Formula & Case & Method & Remark & C_Q(¹⁷O) [MHz] \\
\hline
low-density non-crystalline InGaZnO4 (mass density 4.75 g/cm³) & O atom (bonded to 2 In and 1 Ga; 2.42 Å from the defect) at an O vacancy (charge +2; the missing O was bonded to 2 In and 2 Zn; nearest metals Zn at 1.9 Å, Zn at 2.3 Å, In at 2.3 Å, In at 3.0 Å and Zn at 3.3 Å) & LAK on r2SCAN geometries & such values missed their lab check; a learned potential made the glass; the structure isn't a minimum in HSE06; includes a lasting rearrangement of the glass & 4.62 \\